Simulation summary

Formula; Symmetry; Case; Theory; Remark; Surface energy γ [J m⁻²]
Co3Ga2Al2; R-3m; (10-11) surface, 10.2 Å film; BEEF-vdW; doubtful: it includes the strain energy of another functional's geometry; 1.93
AcHO2; P2_1/m; (100) slab, thickness t = 13.0 Å; MACE-MPA-0 (machine-learned potential); -; 0.45
RhNb; P2_1/m; (010) slab, thickness t = 9.1 Å; HSE06 hybrid DFT; doubtful: it includes the strain energy of another functional's geometry; 2.55
Li2PtAl; F-43m; (110) surface, 8.5 Å film; PET-MAD-S 1.6 (machine-learned potential); -; 1.11
In3B2PAs4; Imm2; (100) slab, thickness t = 5.7 Å; DFT (PBEsol); -; 0.57
Hf4O; Fdd2; (110) slab, thickness t = 14.9 Å; r2SCAN+rVV10; doubtful: it includes the strain energy of another functional's geometry; 2.54
YIr4Ge6; I-42m; (001) surface, 8.9 Å film; PET-OMat-S (machine-learned potential); -; 1.13
yttrium fluoroselenide; P6_3/mmc; (10-10) slab, thickness t = 3.5 Å; r2SCAN+D3(BJ); -; 0.76
CrV; Imma; (110) slab, thickness t = 5.8 Å; OFR2; doubtful: it includes the strain energy of another functional's geometry; 3.49
Sn3Ge4C; P3m1; (11-20) slab, thickness t = 8.1 Å; r2SCAN meta-GGA; -; 0.65
Al5GaCo6; Cmmm; (010) slab, thickness t = 12.0 Å; DFT (PBEsol); -; 2.37
chalcopyrite CuGaTe2; I-42d; (110) surface, 4.2 Å film; PET-OMAD-S (machine-learned potential); -; 0.34